Simulation summary

## NiRhTeO₆ (P4₂nm)
r2SCAN+U results
energy above hull: 20 meV/atom
density: 6.65 g/cm³
formation energy with spin-orbit coupling: -1.139 eV/atom

## Ni2MnPtO8 (P2/m), at 600 K
r2SCAN+U results
median speed (heat carriers along the worst direction): 2.0 km/s
median lifetime (heat carriers along the worst direction): 4.3 ps

## Th2Pd (I4/mcm)
PBEsol + SOC results
electron phonon coupling lambda: 0.66
three lowest branches share of lambda: 25 %
superconducting temperature: 2.0 K
superconducting temperature anisotropic: 2.1 K
superconducting temperature by McMillan's formula: 2.2 K
superconducting temperature by Allen and Dynes formula: 2.3 K
experimental value: superconducting temperature = 0.85 K (C16)

## Ba2HfZrN4 (P4mm)
DFT (r2SCAN) results
powder d: 4.93 pm/V
largest d with pump and harmonic polarised alike: 8.90 pm/V
Miller ratio: 0.028 pm/V